First-principles data

crystal & symmetry & case & theory & remark & result \\
\hline
CH3CH(CH2)CH3 adsorbed on the θ-phase CuAl2 (101) surface, Al/Cu-terminated & - & 1.41 nm² surface supercell & rev-vdW-DF2 & at best metastable in rev-vdW-DF2; may be far too high, as forms that rebuild the surface were set aside & work function of the adsorbate-covered surface at 7.1 per nm² 3.70 eV; mean net charge per adsorbate from Bader analysis, coverage 7.1 per nm² -0.57 e \\
cubic Ni & Fm-3m & freestanding 1.1-nm-thick (110)-oriented thin film, number of atomic layers N = 9 & r2SCAN on rescaled PBEsol geometries & this method missed its lab check on elements' work functions & workfunction ϕ 4.28 eV \\
AlF adlayer on Al-terminated NiAl(100) & - & 1.0 nm² surface supercell & rev-vdW-DF2 & - & work function of the adsorbate-covered surface at 11.0 per nm² 4.25 eV; work function of the adsorbate-covered surface at 12.1 per nm² 4.57 eV \\
hexagonal NbSi2 & P6_222 & isolated [10-10] wire in vacuum, 0.58 nm in diameter,, 15 atoms per unit cell, composition Nb5Si10 & r²SCAN & this method missed its lab check on elements' work functions; partly reconstructed from the ideal cut & workfunction ϕ 4.08 eV \\
an adlayer of CO on Rh(100) & - & 1.16 nm² cell & rev-vdW-DF2 & - & work function of the adsorbate-covered surface at 12.0 per nm² 7.18 eV; mean net charge per adsorbate from Bader analysis, coverage 12.0 per nm² -0.16 e; work function of the adsorbate-covered surface at 13.8 per nm² 7.34 eV; mean net charge per adsorbate from Bader analysis, coverage 13.8 per nm² -0.15 e \\
Re & P63/mmc & free-standing 0.65 nm diameter [0001] nanowire, 10 atoms per repeat & r²SCAN & this method missed its lab check on elements' work functions & workfunction ϕ 4.30 eV \\
cubic Au & Fm-3m & freestanding 1.19-nm-thick (111)-oriented thin film, 5 atomic layers thick, top surface covered by an ordered chlorine overlayer at 6.8 atoms nm⁻² & r²SCAN & this method missed its lab check on elements' work functions & work function Φ averaged over both faces 5.73 eV \\
WSi2 & I4/mmm & free-standing 1.14 nm thick (110) film, 5 atomic layers, with 5.6 H atoms/nm² adsorbed in an ordered layer on the top face & PBEsol on rescaled r2SCAN geometries & this method missed its lab check on elements' work functions & work function Φ averaged over both faces 4.79 eV \\
tetragonal Os2Al3 & I4/mmm & freestanding 1.42-nm-thick (001)-oriented thin film, atomic layers: 10, termination: Al on Os (both surfaces), as-cut outer layer spacing: 1.26 Å & RPBE on rescaled r2SCAN geometries & this method missed its lab check on elements' work functions & workfunction ϕ 3.18 eV \\
hexagonal MoP & P-6m2 & isolated [2-1-10] wire in vacuum, 1.91 nm in diameter,, 64 atoms per unit cell, composition Mo32P32 & RPBE on rescaled r2SCAN geometries & this method missed its lab check on elements' work functions & workfunction ϕ 4.35 eV \\
TiSi2 & Cmcm & free-standing 1.04 nm diameter [100] nanowire, 21 atoms per repeat, as Ti7Si14 & PBEsol on rescaled r2SCAN geometries & this method missed its lab check on elements' work functions & workfunction ϕ 4.53 eV \\
WC & P-6m2 & free-standing 1.28 nm thick (0001) film, 9 atomic layers, both faces W-terminated, with 6.8 O atoms/nm² adsorbed in an ordered layer on the top face & PBEsol on rescaled r2SCAN geometries & this method missed its lab check on elements' work functions & work function Φ averaged over both faces 5.23 eV \\
an adlayer of SiF on Si/Ti-terminated Ti5Si3(0001) & - & 1.44 nm² cell & rev-vdW-DF2 & the program warned about an electronic state & work function of the adsorbate-covered surface at 0.7 per nm² 4.89 eV; mean net charge per adsorbate from Bader analysis, coverage 0.7 per nm² -0.70 e; work function of the adsorbate-covered surface at 4.2 per nm² 5.72 eV; work function of the adsorbate-covered surface at 5.6 per nm² 5.93 eV; work function of the adsorbate-covered surface at 6.3 per nm² 5.84 eV; work function of the adsorbate-covered surface at 8.3 per nm² 6.18 eV \\
Pd2Al3 & P-3m1 & free-standing 0.97 nm diameter [0001] nanowire, 24 atoms per repeat, as Al14Pd10 & RPBE on rescaled r2SCAN geometries & this method missed its lab check on elements' work functions & workfunction ϕ 4.34 eV \\
Ag & Fm-3m & free-standing 0.71 nm thick (111) film, 3 atomic layers, with 6.9 H atoms/nm² adsorbed in an ordered layer on the top face & PBEsol on rescaled r2SCAN geometries & this method missed its lab check on elements' work functions & work function Φ averaged over both faces 4.64 eV \\
cubic PtAl2 & Fm-3m & freestanding 1.46-nm-thick (110)-oriented thin film, number of atomic layers N = 7 & PBEsol on rescaled r2SCAN geometries & this method missed its lab check on elements' work functions & workfunction ϕ 4.59 eV \\
cubic OsSi & Pm-3m & isolated [110] wire in vacuum, 0.97 nm in diameter,, 24 atoms per unit cell, composition Os12Si12 & PBEsol on rescaled r2SCAN geometries & this method missed its lab check on elements' work functions & workfunction ϕ 4.61 eV \\
S-covered W(110) at a coverage of 4.7 S atoms/nm², starting from the clean surface & - & surface unit cell of 0.85 nm² & RPBE//r2SCAN+rVV10 & r2SCAN+rVV10 missed its lab check on level shifts & vacuum level relative to the Fermi level 4.74 eV; change in work function from the unmodified surface 0.10 eV \\
initially bare Pd(111), after adsorbing 3.8 Cl per nm² & - & 0.79 nm² cell & r2SCAN+rVV10 & its electronic state is in doubt; r2SCAN+rVV10's magnetism here may be an artefact; this method missed its lab check on level shifts & vacuum level relative to the Fermi level 5.58 eV; change in work function from the unmodified surface 0.33 eV \\
I-covered Ru(10-10) at a coverage of 13.1 I atoms/nm², starting from the clean surface & - & surface unit cell of 0.92 nm² & r2SCAN+rVV10 & a rebuilt layer, which a real surface needn't reach; its electronic state is in doubt; r2SCAN+rVV10's magnetism here may be an artefact; this method missed its lab check on level shifts & vacuum level relative to the Fermi level 5.77 eV; change in work function from the unmodified surface 0.91 eV \\
cubic CoSi & P2_13 & freestanding 1.75-nm-thick (100)-oriented thin film, 32 atomic layers thick, Co/Si termination on both sides, each cut 0.87 Å above the adjacent Co/Si layer, ordered H adsorption on the top side at a coverage of 5.2 atoms/nm² & r²SCAN & this method missed its lab check on elements' work functions; magnetic here, unlike the bulk, perhaps spuriously & work function Φ averaged over both faces 4.48 eV \\
orthorhombic Ni2Si & Pnma & freestanding 1.23-nm-thick (100)-oriented thin film, 30-layer slab, Ni-terminated on both sides, outermost Ni–Ni interlayer spacing 0.63 Å before relaxation & RPBE on rescaled r2SCAN geometries & this method missed its lab check on elements' work functions & workfunction ϕ 4.60 eV \\
cubic Al2Sc & Fd-3m & freestanding 0.5-nm-thick (100)-oriented thin film, 5 atomic layers, symmetric Al termination & r²SCAN & this method missed its lab check on elements' work functions & workfunction ϕ 4.35 eV \\
orthorhombic Cu3Al & Pmmn & freestanding 0.45-nm-thick (001)-oriented thin film, a shorter than b, 4 atomic layers, Al/Cu-terminated on both faces, cut 0.77 Å above the next Cu layer & r²SCAN & this method missed its lab check on elements' work functions & workfunction ϕ 4.66 eV \\
hexagonal Ti & P6_3/mmc & freestanding 3.01-nm-thick (0001)-oriented thin film, number of atomic layers N = 13 & PBEsol on rescaled r2SCAN geometries & this method missed its lab check on elements' work functions & workfunction ϕ 4.52 eV \\
cubic OsAl & Pm-3m & isolated [100] wire in vacuum, 0.96 nm in diameter,, 16 atoms per unit cell, composition Al8Os8 & PBEsol on rescaled r2SCAN geometries & this method missed its lab check on elements' work functions; partly reconstructed from the ideal cut & workfunction ϕ 4.25 eV \\
an adlayer of chd on Ir(100) & - & 1.86 nm² cell, chd: 1,3-cyclohexadiene & rev-vdW-DF2 & - & work function of the adsorbate-covered surface at 2.1 per nm² 4.24 eV; mean net charge per adsorbate from Bader analysis, coverage 2.1 per nm² -0.25 e; work function of the adsorbate-covered surface at 2.7 per nm² 4.10 eV; mean net charge per adsorbate from Bader analysis, coverage 2.7 per nm² -0.29 e \\
N-covered Al(100) at a coverage of 3.1 N atoms/nm², starting from the clean surface & - & surface unit cell of 1.27 nm² & rev-vdW-DF2//r2SCAN+rVV10 & a rebuilt layer, which a real surface needn't reach; r2SCAN+rVV10 missed its lab check on level shifts & vacuum level relative to the Fermi level 4.34 eV; change in work function from the unmodified surface -0.10 eV \\
OH adsorbed on Al/Ru-terminated RuAl(110) & - & 1.01 nm² surface supercell & rev-vdW-DF2 & - & work function of the adsorbate-covered surface at 7.9 per nm² 2.50 eV; mean net charge per adsorbate from Bader analysis, coverage 7.9 per nm² -0.88 e; work function of the adsorbate-covered surface at 9.9 per nm² 3.08 eV; mean net charge per adsorbate from Bader analysis, coverage 9.9 per nm² -0.79 e \\
molybdenum (321) surface with adsorbed MoO2 & - & 1.11 nm² surface supercell & rev-vdW-DF2 & - & work function of the adsorbate-covered surface at 4.5 per nm² 4.92 eV; mean net charge per adsorbate from Bader analysis, coverage 4.5 per nm² -1.41 e; work function of the adsorbate-covered surface at 5.4 per nm² 5.13 eV; mean net charge per adsorbate from Bader analysis, coverage 5.4 per nm² -1.39 e; work function of the adsorbate-covered surface at 8.1 per nm² 6.04 eV; mean net charge per adsorbate from Bader analysis, coverage 8.1 per nm² -0.75 e \\
(111) surface of CoSi2, terminated by a Si-Co-Si trilayer and initially bare, after adsorbing 0.9 I per square nanometre & - & surface unit cell of 1.10 nm² & r2SCAN+rVV10 & - & vacuum level relative to the Fermi level 5.09 eV; change in work function from the unmodified surface -0.24 eV \\
CO adlayer on Al-terminated D0₂₃ ZrAl3(110) & - & 1.47 nm² surface supercell & rev-vdW-DF2 & - & work function of the adsorbate-covered surface at 0.7 per nm² 4.37 eV; mean net charge per adsorbate from Bader analysis, coverage 0.7 per nm² -0.71 e; work function of the adsorbate-covered surface at 2.0 per nm² 4.63 eV; mean net charge per adsorbate from Bader analysis, coverage 2.0 per nm² -0.69 e; work function of the adsorbate-covered surface at 4.1 per nm² 4.92 eV; work function of the adsorbate-covered surface at 6.1 per nm² 5.04 eV \\